Simulation summary

compound, symmetry, case, functional, average outward displacement of the defect's nearest neighbors [angstrom], maximum atomic displacement in the host lattice [angstrom]
LiMg14Sn, Amm2, "neutral Mg vacancy (VMg) (site 6 of 7), 32-atom simulation cell", r2SCAN, -0.036, 0.085
In4Ga3As7, P1, "neutral Ga-on-As antisite (GaAs) (next to 1 Ga and 3 In), 28-atom simulation cell", PBEsol, -0.028, 0.137
ordered W0.8Mo0.2SSe, Cm, "neutral S-on-Se antisite (SSe) (site 4 of 5), 30-atom simulation cell", PBE+D3(BJ), -0.005, 0.046
CoNiSi4, R-3m, "neutral Ni vacancy, 24-atom cell", PBE, -0.069, 0.090
IrCoGeSi, P21, "neutral Ir-on-Co antisite, 32-atom cell", PBEsol, 0.048, 0.099
NiAs-type PtSn, -, "neutral Pt vacancy (VPt), 32-atom simulation cell", PBE, -0.056, 0.081
ordered Ba0.5Ca0.5AuSi, Pmm2, "neutral Ca vacancy (VCa), 24-atom simulation cell", PBEsol, 0.217, 0.511
AlB5As6, Pm, "neutral As vacancy (VAs) (site 4 of 6), 24-atom simulation cell", PBEsol, -0.557, 2.213
ordered In0.2Ga0.8P, Imm2, "neutral Ga vacancy (VGa) (site 1 of 2), 30-atom simulation cell", PBE, -0.155, 0.280
YScInN3, P3m1, "neutral In-on-Sc antisite (InSc) (site 1 of 2), 36-atom simulation cell", PBEsol, 0.062, 0.086
Ta3NbO10, Pm, "neutral O vacancy (site 8 of 10), 28-atom cell", r2SCAN, 0.761, 1.154
Ba2ZrSnO6, I4/m, "neutral O vacancy (VO) (site 2 of 2), 30-atom simulation cell", PBEsol, -0.040, 0.267
AgTaO3, R-3c, "neutral Ta vacancy (VTa), 40-atom simulation cell", PBEsol, 0.167, 0.995
MgZnO2, P3m1, "neutral Mg vacancy, 36-atom cell", PBEsol, 0.225, 0.332
K2TaNbO6, P4/mmm, "neutral O vacancy (next to 2 Ta), 30-atom cell", PBEsol, 0.137, 0.138
Ti2WSi6, C222, "neutral Ti-on-W antisite, 36-atom cell", PBEsol, -0.013, 0.029